PbSnSe2Te (space group #160), two-dimensional crystal, 1 layer by r²SCAN+rVV10+SOC (remark: doubtful: it includes the strain energy of another functional's geometry) → formation energy from the elements -0.24 eV per atom
LuScGe2O7 (space group C2) by GGA-PBEsol → formation energy from the elements -2.62 eV per atom
InGaS2 (space group #160) by PBE+D3(BJ) → formation energy from the elements -0.65 eV per atom
CuAlTi2O6 (space group R3) by DFT-LDA → formation energy from the elements -2.96 eV per atom
CdZn2S2Se (space group I-4m2) by DFT-LDA (remark: doubtful: it includes the strain energy of another functional's geometry) → formation energy from the elements -0.74 eV per atom
Hf3VO8 (space group #21) by GGA-PBEsol → formation energy from the elements -3.28 eV per atom
tetragonal Bi2Pd by GGA-PBEsol (remark: doubtful: it includes the strain energy of another functional's geometry) → formation energy from the elements -0.21 eV per atom
Ga3Al2Sb5 (space group Imm2) by PET-OMAD-S (machine-learned potential) → formation energy from the elements -0.12 eV per atom
Na2CO3 (space group C2/m) by MACE-MPA-0+D3(BJ) (machine-learned potential) → formation energy from the elements -1.95 eV per atom [expt.: formation enthalpy = -1130.7 kJ/mol (298.15 K)]
Fe2PtNi (space group #47) by GGA-PBEsol → formation energy from the elements -0.12 eV per atom
CaCd2Sb2 (space group #164) by MACE-MPA-0 (machine-learned potential) → formation energy from the elements -0.47 eV per atom
rhombohedral antimony selenide (space group #166), two-dimensional crystal, 1 layer by r²SCAN+rVV10 (remark: doubtful: it includes the strain energy of another functional's geometry) → formation energy from the elements -0.22 eV per atom
LaB2O4Br (space group #2) by r²SCAN → formation energy from the elements -2.93 eV per atom
LiOsO3 (lithium osmate) (space group #167) by r²SCAN+rVV10 → formation energy from the elements -1.49 eV per atom
RuRh (space group #5) by DFT-LDA (remark: doubtful: it includes the strain energy of another functional's geometry) → formation energy from the elements 0.01 eV per atom
Si5C2Ge3 (space group #119) by optB88-vdW (remark: doubtful: it includes the strain energy of another functional's geometry) → formation energy from the elements 0.29 eV per atom
Bi3SbS2Te2Se2 (space group #8) by optB88-vdW (remark: doubtful: it includes the strain energy of another functional's geometry) → formation energy from the elements -0.35 eV per atom
HfZr3Sn4Te16, sheet by DFT-LDA → formation energy from the elements -0.36 eV per atom
transjordanite (dinickel phosphide) by GGA-PBEsol → formation energy from the elements -0.57 eV per atom [expt.: formation enthalpy = -44 kcal/mol (298 K)]
HfWO4 (space group P21/c) by GGA-PBEsol (remark: doubtful: it includes the strain energy of another functional's geometry) → formation energy from the elements -2.63 eV per atom
InGaPSb (space group R3m) by GGA-PBE → formation energy from the elements -0.08 eV per atom
Hf3ZnCo2Ga3 (space group #174) by DFT-LDA (remark: doubtful: it includes the strain energy of another functional's geometry) → formation energy from the elements -0.58 eV per atom
m-lithium zirconate by GGA-PBEsol (remark: doubtful: it includes the strain energy of another functional's geometry) → formation energy from the elements -2.87 eV per atom [expt.: formation enthalpy = -1760.2 kJ/mol (298.15 K)]
CaMg9Fe2 (space group #191) by MACE-MPA-0 (machine-learned potential) → formation energy from the elements 0.15 eV per atom
AlGaPAs (space group #6) by GGA-PBEsol → formation energy from the elements -0.43 eV per atom
VSnSe4 (space group #10), two-dimensional crystal, 1 layer by vdW-DF-cx (remark: doubtful: it includes the strain energy of another functional's geometry) → formation energy from the elements -0.40 eV per atom
Ga4AlP5 (space group Imm2) by GGA-PBEsol → formation energy from the elements -0.45 eV per atom
GaAlAs2 (space group #31) by MACE-MPA-0+D3(BJ) (machine-learned potential) → formation energy from the elements -0.37 eV per atom
BiRuO3 (space group #161) by SevenNet-l3i5 (machine-learned potential) → formation energy from the elements -0.93 eV per atom
Cs2Pb2Br3Cl3 (space group #69) by MACE-MPA-0+D3(BJ) (machine-learned potential) → formation energy from the elements -1.64 eV per atom
Y4MgZnS8 (space group #216) by GGA-PBEsol → formation energy from the elements -1.83 eV per atom
VAlBi (space group #151) by vdW-DF-cx → formation energy from the elements 0.24 eV per atom